Computed values

Task: estimate the r²SCAN result for MgRhPt6 in P4/mmm, No. 123.
Answer: ε_2 at 0.5 eV excluding the intraband (Drude) term 115, ε_2 at 0.75 eV excluding the intraband (Drude) term 75, ε_2 at 1 eV excluding the intraband (Drude) term 57, ε_2 at 1.25 eV excluding the intraband (Drude) term 46, ε_2 at 1.5 eV excluding the intraband (Drude) term 38 and ε_2 at 2 eV excluding the intraband (Drude) term 25

Q: What does r²SCAN give for Ni3Cu2Ga2 in C2/m, No. 12?
A: The elastic stiffness constant C11 is 271 GPa, the elastic stiffness constant C12 is 160 GPa, the elastic stiffness constant C13 is 105 GPa, the elastic stiffness constant C22 is 233 GPa, the elastic stiffness constant C23 is 116 GPa and the elastic stiffness constant C33 is 248 GPa.